Calculated properties

AM05 run on orthorhombic Mg₂C₃ (Pnnm, no. 58) finished: onset of the high-absorption region (α ≥ 10/μm) = 2.938 eV, 589 nm reflectivity = 23.76 %, refractive index at 589 nm = 2.902, k at 589 nm = 0.000, refractive index at 193 nm = 1.829, k at 193 nm = 0.796
HSE06 hybrid DFT run on monoclinic SnCdSi₂O₇ (C2, no. 5) finished: onset of the high-absorption region (α ≥ 10/μm) = 6.402 eV, 589 nm reflectivity = 6.820 %, refractive index at 589 nm = 1.707, k at 589 nm = 0.000, refractive index at 193 nm = 1.998, k at 193 nm = 0.155